Calculated properties

r2SCAN+SOC predicts that W2RuIr in I4/mmm has a theoretical bandgap energy of 0.00 eV. AM05 predicts that rhombohedral BiGaMg$_2$O$_6$ in R3 (-4.5% biaxial strain in the (10-10) plane) has a theoretical bandgap energy of 1.56 eV. LDA (VWN) predicts that rhombohedral RhRbS$_2$ in R3m has a theoretical bandgap energy of 0.90 eV. HSE03 predicts that W2TiMoTe8 in Pmm2 has a theoretical bandgap energy of 0.00 eV. HSE06 predicts that CoAsS4 in C2/m has a theoretical bandgap energy of 0.70 eV. PBEsol gives orthorhombic InS in Pnnm (+1% biaxial strain in the (100) plane, other dimensions held) a theoretical bandgap energy of 0.83 eV. In the lab, unstrained InS (orthorhombic, Pnnm) shows a band gap of 1.9 eV. AM05 predicts that tetragonal InRbS$_2$ in I4/mcm (on the lattice of KInS2) has a theoretical bandgap energy of 2.30 eV. LDA predicts that rhombohedral Sc$_2$MgO$_4$ in R3m has a theoretical bandgap energy of 3.95 eV. DD-RSH-CAM predicts that BeCdSe2 in Pmc21 has a theoretical bandgap energy of 3.02 eV. r2SCANh predicts that ceria (CeO2) in Fm-3m (+3% shear strain between [001] and [110]) has a theoretical bandgap energy of 3.09 eV. Experimentally, unstrained CeO2 (cubic, Fm-3m) has a band gap of 3.2 eV. HSE06 gives triclinic GaB$_4$As$_3$PSb in P1 a theoretical bandgap energy of 1.52 eV. HSEsol gives trigonal In$_2$Au$_2$MgSr in P$\bar{3}$m1 a theoretical bandgap energy of 0.00 eV. r2SCAN+SOC predicts that tetragonal SnCu$_2$BeTe$_4$ in I$\bar{4}$2m has a theoretical bandgap energy of 0.00 eV. HSE06 predicts that triclinic MoN$_2$F$_4$ in P$\bar{1}$ (-1.6% uniaxial strain along [100]) has a theoretical bandgap energy of 2.14 eV. HSE06 gives tetragonal Ru$_3$NbTaZr in P4mm a theoretical bandgap energy of 0.00 eV. MS0 gives rhombohedral LaK$_2$RbBr$_6$ in R3 (on the lattice of RbK2LaI6) a theoretical bandgap energy of 4.53 eV. LDA gives rhombohedral LaCsTe$_2$ in R3m a theoretical bandgap energy of 1.65 eV. HSE06 gives tetragonal ordered Ba$_{0.25}$Ca$_{0.75}$S in P4/mmm (at 2 GPa) a theoretical bandgap energy of 3.05 eV. WC predicts that rhombohedral ordered Mg$_{0.4}$Hg$_{0.6}$Se$_{0.2}$Te$_{0.8}$ in R3m has a theoretical bandgap energy of 0.00 eV. LC-ωPBE gives AgHS in Aem2 (-1.5% biaxial strain in the (100) plane) a theoretical bandgap energy of 7.96 eV. HSEsol gives rhombohedral MnTi$_3$Nb$_2$ in R$\bar{3}$m a theoretical bandgap energy of 0.00 eV. HSE06 gives hexagonal Rh$_2$Ti in P6$_3$/mmc a theoretical bandgap energy of 0.00 eV. r2SCAN+D4 gives tetragonal CuRbS in I4/mmm (started as I4/mmm) a theoretical bandgap energy of 1.80 eV. PBEsol0 gives trigonal ordered Hf$_{0.2}$Zr$_{0.8}$S$_{0.6}$Se$_{1.4}$ in P3m1 (+3% uniaxial strain along [11-20], other dimensions held) a theoretical bandgap energy of 1.69 eV. AM05 predicts that rhombohedral RhBaCl$_6$ in R$\bar{3}$m has a theoretical bandgap energy of 0.00 eV. OFR2 predicts that monoclinic Si$_6$GeCSn$_4$ in C2 (+1.2% biaxial strain in the (001) plane) has a theoretical bandgap energy of 0.00 eV. PBEsol+D3 predicts that K3Bi3Te2SSe3 in Cm has a theoretical bandgap energy of 1.00 eV. PBEsol predicts that tetragonal AuNi$_2$Pt$_3$ in P4/mmm (at 5 GPa) has a theoretical bandgap energy of 0.00 eV. PBEsol+D3(BJ) gives InAl3N3Sb in P3m1 a theoretical bandgap energy of 0.00 eV. HSE06 gives monoclinic ordered CuScS$_{0.5}$Te$_{1.5}$ in C2 (+0.5% biaxial strain in the (100) plane) a theoretical bandgap energy of 0.46 eV. optB86b-vdW gives rhombohedral Pt$_2$PdSb$_2$ in R$\bar{3}$m (-1% uniaxial strain along [1-100]) a theoretical bandgap energy of 0.00 eV. PBEsol predicts that orthorhombic ordered Ba$_2$InAl$_{0.5}$Ga$_{0.5}$O$_5$ in Imm2 has a theoretical bandgap energy of 1.72 eV.